{"compound": "CuF6Si", "space_group": "P-1", "method": "PBEsol", "total magnetic moment per atom [μB per atom]": 0.1}
{"compound": "AgFeO4", "space_group": "I-4", "system": "+1.6% biaxial strain in the (100) plane, other dimensions held", "method": "HSE06", "total magnetic moment per atom [μB per atom]": 0.2}
{"compound": "Ga4Mn2Sc", "space_group": "I4/mmm", "method": "PBEsol", "total magnetic moment per atom [μB per atom]": 0.5}
{"compound": "Cr3MnO8", "space_group": "Cm", "method": "r²SCAN", "total magnetic moment per atom [μB per atom]": 0.8}
{"compound": "FeLiMgO3", "space_group": "Imm2", "method": "SCAN", "total magnetic moment per atom [μB per atom]": 0.0}
{"compound": "Co4Ni3Ru", "space_group": "Pmm2", "method": "MGGAC", "total magnetic moment per atom [μB per atom]": 1.3}
{"compound": "C8H5NiS5", "space_group": "P21", "system": "at 6 GPa", "method": "AK13", "total magnetic moment per atom [μB per atom]": 0.1}
{"compound": "CoCuPdPt", "space_group": "P4mm", "system": "spins up-up-down", "method": "PBEsol", "total magnetic moment per atom [μB per atom]": 0.2}
{"compound": "Ag2CuFeO8P2", "space_group": "P-4", "system": "-1.5% uniaxial strain along [001]", "method": "r²SCAN", "total magnetic moment per atom [μB per atom]": 0.4}
{"compound": "F4Gd3Se2", "space_group": "I4/mmm", "system": "on the lattice of Gd3S2F4", "method": "r²SCAN", "remark": "doubtful: the run may have ended in a false, metastable or unconverged electronic or spin state", "total magnetic moment per atom [μB per atom]": 2.3}
{"compound": "Fe3Zn", "space_group": "Immm", "method": "PBEsol", "total magnetic moment per atom [μB per atom]": 1.6}
{"compound": "zircon-type GdO4V", "system": "-1.6% uniaxial strain along [001]", "method": "r²SCAN", "total magnetic moment per atom [μB per atom]": 1.2}